Calculated properties

| formula | space group | case | method | remark | result |
|---|---|---|---|---|---|
| (100) NbTiGe2Si2 surface | C2 | 8.6 Å thick film | DFT (PBE) | - | electronic density of states near the Fermi level (within about 0.2 eV) 0.583 states/eV per atom |
| AuCuIn8 | C222 | (010) surface, 18.3 Å film | AM05 | doubtful | electronic density of states near the Fermi level (within about 0.2 eV) 0.400 states/eV per atom |
| SiTe2 | P-3m1 | two-dimensional (2D) nanosheet, 5-layer | LDA (VWN) | - | electronic density of states near the Fermi level (within about 0.2 eV) 0.488 states/eV per atom |
| (010) ordered W0.75Mo0.25 surface | Immm | 6.7 Å thick film | DFT (PBEsol) | - | electronic density of states near the Fermi level (within about 0.2 eV) 0.803 states/eV per atom |
| auricupride (Cu3Au) | - | (111) face, 6.5 Å thick film | DFT (PBE) | doubtful: the k-mesh, or the interpolation on it, may be too coarse | electronic density of states near the Fermi level (within about 0.2 eV) 0.508 states/eV per atom |
| (110) GaPdLi2 surface | F-43m | 8.5 Å thick film | DFT (PBE) | - | electronic density of states near the Fermi level (within about 0.2 eV) 0.456 states/eV per atom |
| (111) Rh3Hf surface | Pm-3m | 11.2 Å thick film | DFT (r2SCAN) | - | electronic density of states near the Fermi level (within about 0.2 eV) 0.932 states/eV per atom |
| (010) TiHfN surface | Cmmm | 11.2 Å thick film | r²SCAN+rVV10 | - | electronic density of states near the Fermi level (within about 0.2 eV) 0.762 states/eV per atom |
| (0001) alpha-Ti surface | P63/mmc | 4.6 Å thick film | RPBE | - | electronic density of states near the Fermi level (within about 0.2 eV) 2.090 states/eV per atom |
| (100) InNi2Ti2 surface | P42/mnm | 6.8 Å thick film | DFT (PBEsol) | - | electronic density of states near the Fermi level (within about 0.2 eV) 1.103 states/eV per atom |
| (010) FeB-type TiSi surface | Pnma | 5.5 Å thick film | DFT (PBE) | - | electronic density of states near the Fermi level (within about 0.2 eV) 0.607 states/eV per atom |
| (110) ordered Hf0.5Ti0.5GeSi surface | F222 | 6.5 Å thick film | DFT (LDA) | - | electronic density of states near the Fermi level (within about 0.2 eV) 0.477 states/eV per atom |
| CaPd2As2 | - | (100) film, about 9 Å thick (on the ordered crystal's own axes) | DFT (LDA) | doubtful | electronic density of states near the Fermi level (within about 0.2 eV) 0.447 states/eV per atom |
| (100) SnCu2Ag surface | Pmmn | 4.4 Å thick film | PW91 | doubtful | electronic density of states near the Fermi level (within about 0.2 eV) 0.436 states/eV per atom |
| (110) Al2RhRu surface | P4/mmm | 6.4 Å thick film | DFT (PBE) | - | electronic density of states near the Fermi level (within about 0.2 eV) 0.756 states/eV per atom |
| Hf3C2N | I4/mmm | (110) surface, 9.1 Å film | DFT (PBEsol) | - | electronic density of states near the Fermi level (within about 0.2 eV) 0.203 states/eV per atom |
| (110) AlRe2B2 surface | Cmmm | 11.7 Å thick film | DFT (r2SCAN) | - | electronic density of states near the Fermi level (within about 0.2 eV) 0.444 states/eV per atom |
| (0001) Fe2O3 surface | R-3c | 6.6 Å thick film | DFT (PBEsol) | - | electronic density of states near the Fermi level (within about 0.2 eV) 0.781 states/eV per atom; spin polarization near the Fermi level -92.17 % |
| MoSiC2 | P3m1 | - | DFT (r2SCAN) | - | electronic density of states near the Fermi level (within about 0.2 eV) 0.285 states/eV per atom; mean Fermi speed 3.630 10⁵ m/s |
| (11-20) CuPt-ordered In0.5Ga0.5Sb surface | - | 6.6 Å thick film | DFT (PBE) | - | electronic density of states near the Fermi level (within about 0.2 eV) 0.084 states/eV per atom |
| TaAsP | - | thin film exposing the (100) face, ~12 Å thick, indexed on the ordered crystal's axes, outermost As replaced by Bi | PBE+rVV10L | doubtful: the average over energy may be far from the value at the Fermi level itself, and can even change the other way | electronic density of states near the Fermi level (within about 0.2 eV) 0.321 states/eV per atom |
| (010) HfTiCrN3 surface | Imm2 | 6.5 Å thick film | DFT (r2SCAN) | - | electronic density of states near the Fermi level (within about 0.2 eV) 0.267 states/eV per atom; spin polarization near the Fermi level -28.79 %; maximum spin magnetic moment on a single atom 3.358 Bohr magnetons |
| 1T-VTe2 | - | two-dimensional (2D) nanosheet, 1 ML | r²SCAN+rVV10 | - | electronic density of states near the Fermi level (within about 0.2 eV) 0.541 states/eV per atom; spin polarization near the Fermi level 69.18 %; maximum spin magnetic moment on a single atom 1.545 Bohr magnetons |
| NiCu3 | - | thin film exposing the (111) face, approximately 8 Å thick | DFT (PBE) | - | electronic density of states near the Fermi level (within about 0.2 eV) 0.513 states/eV per atom |
| Si3CSn2 | Imm2 | (010) surface, 11.8 Å film | rSCAN | doubtful | electronic density of states near the Fermi level (within about 0.2 eV) 0.201 states/eV per atom |
| (110) Al7Co surface | P2/m | 9.6 Å thick film | DFT (PBEsol) | doubtful | electronic density of states near the Fermi level (within about 0.2 eV) 0.443 states/eV per atom |
| (001) alpha-MoSi2 surface | I4/mmm | 15.6 Å thick film | DFT (PBE) | - | electronic density of states near the Fermi level (within about 0.2 eV) 0.246 states/eV per atom |
| MoNi4 | I4/m | (110) surface, 12.2 Å film | DFT (PBE) | - | electronic density of states near the Fermi level (within about 0.2 eV) 1.174 states/eV per atom |
| Sn | - | thin film exposing the (100) face, approximately 12 Å thick | PBE+SOC | doubtful: the k-mesh, or the interpolation on it, may be too coarse | electronic density of states near the Fermi level (within about 0.2 eV) 0.454 states/eV per atom |
| (001) FeB-type PtY surface | - | 11.0 Å thick film | DFT (PBEsol) | doubtful: the k-mesh, or the interpolation on it, may be too coarse | electronic density of states near the Fermi level (within about 0.2 eV) 0.523 states/eV per atom |
| ScIn3C3 | P-6m2 | (11-20) surface, 5.7 Å film | DFT (PBEsol) | - | electronic density of states near the Fermi level (within about 0.2 eV) 0.319 states/eV per atom |
| Sn2CGe | R3m | - | DFT (PBEsol) | - | electronic density of states near the Fermi level (within about 0.2 eV) 0.193 states/eV per atom; mean Fermi speed 4.477 10⁵ m/s |